crystal  symmetry  case  method  B_0 [GPa]  lab value
tetragonal K5CoSeO2  P4/mmm  -  GGA-PBEsol  26  -
hexagonal PtZn2Ge  P63/mmc  -  MACE-MPA-0 (machine-learned potential)  117  -
rhombohedral Mg2YPO6  R3  -  SevenNet-l3i5 (machine-learned potential)  160  -
trigonal Hf2S3Te  P3m1  -  r²SCAN+D3(BJ)  34  -
LaYMn2Al6  Fm-3m  -  GGA-PBEsol  93  -
tetragonal Ag5Zn2  I4/mmm  -  GGA-PBEsol  113  -
tetragonal ZrCrW  P-4m2  -  PET-OMat-S (machine-learned potential)  180  -
trigonal CoV3Ge2  P3m1  -  PET-OMat-S (machine-learned potential)  165  -
orthorhombic Rb4ZrTiAs4  I222  in the Rb4ZrTiSb4 lattice  GGA-PBEsol  5  -
TaPt2Ni  Pmmn  -  EAM (force field)  204  -
CaAlBSnO6  R3  -  PET-OMat-S (machine-learned potential)  96  -
tetragonal Mg3CdN2O  P4/mmm  -  r²SCAN  123  -
monoclinic NiPd5In4  C2/m  in the NiAu5In4 lattice  r²SCAN  65  -
tetragonal SrAg6As2  P4/mmm  -  GGA-PBEsol  81  -
Hf2FeN  R-3m  -  MACE-MPA-0 (machine-learned potential)  125  -
tetragonal BeMnO2  I-42d  in the BeCdO2 lattice  PET-OMat-S (machine-learned potential)  98  -
rock-salt HgS  Fm-3m  -  r²SCAN+D3(BJ)  82  HgS (cinnabar, P3121): bulk modulus = 19.4 GPa (diamond-anvil powder XRD)
orthorhombic Ce4Pt3Au  Pmm2  -  PET-OMat-S (machine-learned potential)  85  -
tetragonal Sr2CaAl7  P-4m2  -  r²SCAN  48  -
rhombohedral BaTiP2  R-3m  -  GGA-PBEsol  76  -
4H-SiC  P63mc  -  PET-OMat-S (machine-learned potential)  212  bulk modulus = 220 GPa (4H, 300 K)
Ge2HfSiO8  Pmmm  on the lattice of Ge2TiSiO8  r²SCAN  328  -
orthorhombic Y2GaAl4Si  Amm2  -  GGA-PBEsol  81  -
hexagonal Nb2PbC  P63/mmc  -  PET-OMAD-S (machine-learned potential)  143  -